Task: estimate the PBEsol result for rhombohedral ZrTi6Ge4 in R-3m (remark: without LO-TO splitting).
Answer: highest zone-center phonon frequency 325 cm-1

Task: estimate the r2SCAN result for the (100) facet of tetragonal Fr4TlBr5 in I4 (slab thickness = 11.3 Å).
Answer: calculated smallest direct gap 4.414 eV

Task: estimate the PBEsol result for the neutral Ag self-interstitial in monoclinic BaAg12 in C2/m (in the barium-rich limit, using a cell of 26 atoms).
Answer: formation energy 1.14 eV

Task: estimate the HSE12 result for orthorhombic Sc4BiSe3 in Fmmm.
Answer: density of states within about 0.4 eV of the Fermi level 0.384 states/eV per atom